Crystal; Symmetry; Case; Theory; Remark; E_vac − E_CBM [eV]; measured
Cu₂MoSe₄; P4̄2m; 2D sheet, N = 2 layers; HSEsol; -; 4.28; -
CaH₂PbO₂Br₂; Cm; (010)-oriented surface, thickness t = 9.7 Å; LDA; -; 3.19; -
Re₂SSeTe₂; P1̄; 2D sheet, number of layers: 1; rVV10; -; 4.08; -
GeTe; R-3m; sheet, 3 layers; r²SCAN+SOC; -; 3.97; GeTe (R3m): electron affinity 4.2 eV (2e+20 carriers per cm³, from Al-Al2O3-GeTe junction, tunnelling)
HgZnSeTe; Pmn2₁; (100)-oriented surface, thickness t = 6.4 Å; r²SCAN; -; 3.95; -
GeSiS3; P21/c; sheet, 2 layers; HSE06; -; 3.28; -
BeP₂; C2/c; (001)-oriented surface, thickness t = 11.2 Å; HISS; -; 3.38; -
zircon-type YbVO₄; -; (100)-oriented surface, thickness t = 3.5 Å; GGA-PBEsol; 4f levels left out; 3.89; -
SrZn₂F₆; P3̄1m; (112̄0)-oriented surface, thickness t = 8.0 Å; r²SCAN+D3(BJ)-ATM; -; 2.95; -
SrTcO3; C2/m; (001) surface, 8.2 Å film; HSE06; -; 3.39; -
AuInTe₂; I4̄2m; (001)-oriented surface, thickness t = 13.8 Å; LDA; -; 4.60; -
BaPbHgO2Br2; Cm; (010) surface, 10.3 Å film; MS-PBEl; -; 2.14; -